m-HfO2, Ir at the Hf position, total spin moment of 3 μB in the +2 charge state and 2 μB in the +1 charge state, with a metastable structure in the +1 charge state by r2SCAN (remark: the spin is unsure; the host also self-traps holes; such energies were too low in their lab check) => vertical photoionization energy for hole emission from charge state +2 1.17 eV